First-principles data

Al3PTe2 in I4/mmm by GGA-PBEsol → calculated bandgap 0.00 eV
Cd3BeSeTe3 in Pmm2 by evGW0@r2SCAN → calculated bandgap 1.92 eV
V2CaO6 in C2/m by HSE → calculated bandgap 4.55 eV
Bi3SbO4F4 in Cm by rev-vdW-DF2 → calculated bandgap 2.93 eV
B2NP in Pmn21 by HSE → calculated bandgap 1.08 eV
CoZr5 in P4/mmm, +4.5% [100]/[001] shear strain by GGA-PBEsol → calculated bandgap 0.00 eV
Zn3Cd2Se3Te2 in R3m, (11-20) biaxial strain, ε = -1% by r²SCAN → calculated bandgap 0.50 eV
cubic antiperovskite AuCa3N, -1.2% [001] uniaxial strain by r2SCAN+SOC → calculated bandgap 0.00 eV
Li6S2Se in I4/mmm, +1.5% equibiaxial strain in (001), other strain components zero by MN12-SX → calculated bandgap 3.97 eV
SnPb4Se5 in R-3m by HSE → calculated bandgap 0.53 eV
BiScO4 in P2/c by DD-r2SCANH+SOC → calculated bandgap 3.10 eV
Nb5Zr in C2/m by r²SCAN → calculated bandgap 0.00 eV
Al2GaYN4 in Pmm2 by BLYP → calculated bandgap 2.04 eV
RuSc2Mg3 in P4/mmm by HSE12+SOC → calculated bandgap 0.00 eV
Na2AgInSe2 in P-6m2, on the lattice of Na2AgAuSe2 by GGA-PBEsol → calculated bandgap 0.00 eV
Mg2Si in Fm-3m, -3.6% uniaxial strain along [001], other dimensions held by TASK → calculated bandgap 0.48 eV [experiment: unstrained Mg2Si (cubic, Fm-3m): band gap = 0.77 eV]